Simulation summary

In5Al2NP6 (Cm), Cd atom occupying an In lattice site (CdIn) (site 1 of 5), 20% Cd doping / rSCAN / computed largest energy gap near the Fermi level: 1.118 eV / computed E_gap (HOMO-LUMO): 0.000 eV